First-principles data

B3LYP run on sperrylite (platinum diarsenide) finished: polycrystalline shear modulus G = 92.5 GPa, Young's modulus (isotropic average) = 225 GPa, isotropic Poisson's ratio = 0.217, elastic stiffness constant C11 = 299 GPa, elastic stiffness constant C12 = 49.5 GPa, elastic stiffness constant C13 = 49.5 GPa
MS2 run on Bi2WO6 in Pca21 finished: computed minimum direct band gap = 2.26 eV